Calculated properties

amorphous SiO2 with 4.1 OH per nm², inhibitor layer of acetic acid (bound by AcOH + OH* → C2H3O2* + H2O), 1.45 nm² cell
functional: optB88-vdW//r2SCAN+rVV10
remark: r2SCAN+rVV10 missed its lab check on layers' densities and losses; one patch of a glass that a learned potential made; the slab has a lower form
saturation coverage (until sites run out or further molecules gain over 0.5 eV less than the first): 3.4 molecules per nm²

non-crystalline Al2O3 with 7.2 surface OH groups per square nanometer, inhibitor layer of 1,3-diisopropylimidazol-2-ylidene (bound by IiPr → IiPr*), simulation cell cross-section 1.11 nm²
functional: HSE06-D3(BJ)//r2SCAN+rVV10
remark: r2SCAN+rVV10 missed its lab check on layers' densities and losses; one more molecule would fit; one patch of a glass that a learned potential made; the slab has a lower form
saturation coverage (until sites run out or further molecules gain over 0.5 eV less than the first): 0.9 molecules per nm²